Computed values

HSE06 at r²SCAN's lattice gives hydrogen at an interstitial site (H_i) in 3C-SiC in F-43m, no. 216 (3C phase, defect charge -1, point group Td) a ⟨d(H–Si)⟩ over 4 Si neighbors of the defect H of 1.812 angstrom.